Computed values

r2SCAN predicts that bismuth at the titanium position (Bi_Ti) in anatase titanium dioxide (I4_1/amd) (charge +1) (remark: such values missed their lab check, which had only other elements) has an initial-state Ti 2p binding-energy shift from the perfect crystal (mean over 4 atoms 3.2 Å from the defect's centre) of 0.02 eV, an initial-state Ti 2p binding-energy shift from the perfect crystal (mean over 4 atoms 3.9 Å from the defect's centre) of 0.04 eV and an initial-state Ti 2p binding-energy shift from the perfect crystal (one atom 4.9 Å from the defect's centre) of 0.08 eV.